Simulation summary

compound; space group; theory; shortest distance from S to its first shell of neighbours [Å]; longest distance from S to its first shell of neighbours [Å]
C10H4Br2N4S4; P21/c; r²SCAN+D3(BJ); 1.558; 1.729
AgBi3S5; C2/m; r2SCAN; 2.545; 3.028
Zr₂SOH₂Br₂; Pm, No. 6; r²SCAN+D3(BJ); 2.575; 2.673
Cu₂ZnSiS₄; Pc, No. 7; HSE06; 2.134; 2.376